Q: What does DFT-LDA give for S₃Se₅Sn₂W₂ [#156]?
A: The density of states within about 0.4 eV of the Fermi level is 0.327 states/eV per atom.

Q: What does r2SCAN+D3(BJ) give for Hf2ZrSn2Se10 [P-3m1] (+2% biaxial strain in the (0001) plane, other dimensions held)?
A: The energy relative to the unstrained cell is 8.775 meV/atom and the mean in-plane stress, positive in tension is 2.690 GPa.

Q: What does AM05 give for In₂O₅Zn₂ [#164] (on the lattice of Sc2Zn2O5)?
A: The mean electron effective mass is 0.20 m_e.

Q: What does rMS-RPBEl give for CCr₂In [#160]?
A: The formation energy is 0.15 eV/atom.